{"compound": "Ba4CuAu2", "space_group": "C2/m", "method": "HISS", "remark": "doubtful: the cell and its end members may not have kept one structure", "mixing enthalpy with respect to C2/m Ba4Au3 and C2/m Ba4Cu3 [meV atom⁻¹]": -8.268}
{"compound": "Ba4Cu2Au", "space_group": "C2/m", "method": "GGA-PBEsol", "remark": "doubtful: the cell and its end members may not have kept one structure", "mixing enthalpy with respect to C2/m Ba4Au3 and C2/m Ba4Cu3 [meV atom⁻¹]": 8.124}